AgLiTaNbO6 [R3], +2% uniaxial strain along [0001] by PBEsol (remark: doubtful: it includes the strain energy of another functional's geometry) => strain energy per atom 6.058 meV per atom
Ni2GeSi [Pmc21], -1.5% biaxial strain in the (001) plane by SevenNet-l3i5 (machine-learned potential) => strain energy per atom 2.280 meV per atom, mean in-plane stress (negative in compression) -1.914 GPa
WMoO6 [P21], -2.25% uniaxial strain along [010] by PET-MAD-S 1.6 (machine-learned potential) => strain energy per atom 1.342 meV per atom, axial stress under uniaxial loading (tensile positive) -2.836 GPa
tetradymite-type Sb2SeTe2 [R-3m], +1.6% biaxial strain in the (0001) plane by vdW-DF-C09 => strain energy per atom 3.616 meV per atom, mean in-plane stress (negative in compression) 1.097 GPa
Mg2CdZn5O8 [R3m], +1.5% biaxial strain in the (0001) plane, other dimensions held by PBE => strain energy per atom 3.655 meV per atom, mean in-plane stress (negative in compression) 3.807 GPa
ZrMoS4, sheet, +0.5% biaxial strain in its plane by PET-OMat-S (machine-learned potential) => strain energy per atom 0.656 meV per atom, average in-plane stress σ2D (+ tensile, − compressive) 0.629 N/m
CoNi3GeSi3 [Pm], +1% biaxial strain in the (001) plane by GFN1-xTB (tight binding) (remark: doubtful: it relaxed to a cell whose proportions differ from the given one's by over 8%) => strain energy per atom 1.152 meV per atom, mean in-plane stress (negative in compression) 1.512 GPa
CdHgTe2 [R3m], +4.5% uniaxial strain along [0001] by Stillinger-Weber (force field) => strain energy per atom 11.13 meV per atom, axial stress under uniaxial loading (tensile positive) 2.380 GPa